First-principles data

Task: estimate the r²SCAN+D3(BJ)-ATM result for Ca2ClFAt2 [P-4m2] (remark: doubtful: the cell and its end members may not have kept one structure).
Answer: enthalpy of mixing ΔH_mix from the P4/nmm end members CaFAt and CaClAt 97.58 meV per atom

Q: What does rVV10 give for Ca4ClF3At4 [I-42m] (remark: doubtful: the cell and its end members may not have kept one structure)?
A: The enthalpy of mixing ΔH_mix from the P4/nmm end members CaFAt and CaClAt is 46.94 meV per atom.